Computed values

At the an optimally tuned hybrid (PBE-based) level, NaClO4·H2O (space group C2/c) shows a computed excess of the least direct gap over the band gap, by the optimally tuned hybrid of 0.00 eV, a tuned share of exact exchange at short range of 47.0 % and a spread of the Wannier function that it's tuned on of 2.58 Å².